DFT results

| compound | system | method | remark | result |
|---|---|---|---|---|
| lone Ru adatom on the Pb-alloyed Mo(110) surface, with Pb in 25% of top-layer sites | - | r2SCAN+rVV10 | the added element's arrangement is assumed | nearest-neighbor Mo distance at the saddle point of the minimum-barrier hop 2.14 Å; transition-state height above the clean surface's topmost atom, for the lowest-barrier hop 1.15 Å; q_Bader at the saddle point of the easiest hop -0.35 e; magnitude of the adatom's Hirshfeld magnetic moment (spin only) at the easiest hop's transition state 0.00 Bohr magnetons |
| gas-phase dissociative ionization e⁻ + SiCl2(OMe2) → SiCl(OMe2) + Cl⁺ + 2 e⁻ | - | CCSD(T)//ωB97X-D3(BJ) | not checked against measurements | thermochemical reaction threshold ΔE(0 K) 17.31 eV |
| polar HfO2 (Pca2_1, No. 29) with 12.5% Y occupancy of the cation positions, the dopants grouped on adjoining sites and 3.12% of the O positions left empty to compensate | Hf28Y4O62 cell at its equilibrium lattice parameters | DFT (r2SCAN) | not checked against measurements | bulk modulus K (VRH) 202 GPa; Hill-averaged shear modulus 91 GPa |
| B-substituted SiGe (F-43m, 0.926% B occupancy on the Si site, 2.2×10²⁰ cm⁻³) | ordered-alloy model without spin-orbit coupling, periodic arrangement of neutral dopant atoms, undoped bulk r2SCAN cell dimensions | TASK on r2SCAN geometries | not checked against measurements | Fermi level position below the valence band maximum of the undoped host at the same hole concentration with a jellium background 0.153 eV |